Computed values

With DD-r2SCAN, we obtain for Hf-site Nb neighboring Hf-site Mg in monoclinic hafnium oxide in P21/c (global-minimum configuration found for each charge state) (remark: the pair may not be bound; the supercell may bias an open shell's anisotropy; not checked against measurements) a lowest of the three principal elastic dipole components, charge -3, Fermi level pinned to the VBM (positive = lattice dilation) of -0.1 eV, a second-largest principal value of the elastic dipole tensor Pij at q = -3 with the Fermi level at the valence band edge (positive sign for expansion) of 4.7 eV and a highest principal component of the elastic dipole tensor, P_max (charge state -3, Fermi level at the valence band maximum, positive for expansion of the host) of 15.9 eV.
Calculations on Zr-site Si neighboring O-site C in monoclinic zirconia in P21/c (global-minimum configuration found for each charge state) with hybrid DFT (HSE06) (remark: the supercell may bias an open shell's anisotropy; not checked against measurements) yield a lowest of the three principal elastic dipole components, charge +3, Fermi level pinned to the VBM (positive = lattice dilation) of -2.7 eV, a second-largest principal value of the elastic dipole tensor Pij at q = +3 with the Fermi level at the valence band edge (positive sign for expansion) of 0.4 eV and a highest principal component of the elastic dipole tensor, P_max (charge state +3, Fermi level at the valence band maximum, positive for expansion of the host) of 7.8 eV.